Computed values

Within ωB97M-V//ωB97X-D3(BJ), the gas-phase dissociation ReO2(NH2) → ReO2 + NH2 (remark: not checked against measurements) is found to have a bond dissociation energy at 0 K of 4.72 eV.

Within transition-state theory on rev-vdW-DF2//r2SCAN+rVV10, MoOF4 adsorbed on a full inhibitor layer of aniline (bound by aniline → C6H6N* + ½ H2; 2.0 per nm²) on clean W(110) (lateral cell area 1.48 nm², under 10 Pa of gas) (remark: not checked against measurements; with estimated vibrations) is found to have a log10 of the equilibrium fractional coverage by the intact molecule, ignoring reactions (400 °C) of 0.0.

the SiHCl2CH3···Al(CH3)2Cl product complex formed by gas-phase ligand exchange between SiHCl3 and Al(CH3)3 (singlet state) was studied in PBE0-D3(BJ)//ωB97X-D3(BJ) (remark: not checked against measurements), where its enthalpy at 298 K relative to the separated reactants equals -132.0 kJ/mol.

The mean line of the regular In atoms inside the amorphous InGaZn4O7 in a stack of non-crystalline Al2O3 layer over a non-crystalline InGaZn4O7 underlayer was studied in PBEsol on HSE06 geometries (remark: one small model of the interface), where its standard deviation over atoms of the initial-state In 3d shift equals 0.33 eV.

Within rev-vdW-DF2, a bilayer of H-WSTe (S-W-Te from the bottom) on WSe2 in AbA BaB stacking (sites lettered from the bottom, anions in capitals, strained to a common lattice) (remark: not checked against measurements; sensitive to the choice of valence shells) is found to have an interlayer spacing between the facing atomic planes of 3.100 Å.

Within r2SCAN-D4//ωB97X-D3(BJ), CF3O⁻ formation by electron attachment to gas-phase CF3OO with loss of a neutral oxygen atom (parent molecule: trifluoromethylperoxyl radical) (remark: not checked against measurements) is found to have a thermochemical threshold energy at 0 K of -1.67 eV.

Within transition-state theory on PBE0-D3(BJ), the gas-phase reaction SiH2Cl2 + H2O → SiH2Cl(OH) + HCl (remark: not checked against measurements; the barrier from the reactants' complex may be much higher) is found to have a log10 of the rate per molecule in s⁻¹ under 100 Pa of the co-reactant (200 °C) of -3.2, a log10 of the rate per molecule in s⁻¹ under 100 Pa of the co-reactant (300 °C) of -2.2 and a log10 of the rate per molecule in s⁻¹ under 100 Pa of the co-reactant (400 °C) of -1.4.

The reaction O-H* + TiCl4 → O-TiCl3* + HCl (first ligand exchange) on hydroxylated anatase TiO2(001) (4.7 terminal OH nm⁻²) (1.28 nm² supercell) was studied in rev-vdW-DF2//r2SCAN+rVV10 (remark: not checked against measurements; other bonds change too), where its reaction energy (from the separated reactants to the separated products) equals -0.06 eV, its reaction energy (from the separated reactants to the adsorbed products, before desorption) equals -0.49 eV and its desorption energy of the gaseous product equals 0.43 eV.